When ZrCl3 (C2/m) is calculated with r2SCAN+D4, the ρ is 3.14 g/cm^3 and the signed distance to the hull of all other phases (positive above) is 4 meV per atom. Experiment gives ZrCl3 (phase not stated) a density of 3 g/cm³ (291 K).

When Mn5NbO12 (C2/m) is calculated with r2SCAN, the ρ is 5.29 g/cm^3, the signed distance to the hull of all other phases (positive above) is 13 meV per atom, the atomisation energy per atom is 5.32 eV atom⁻¹ and the DOS(EF) is 0.13 per eV per atom.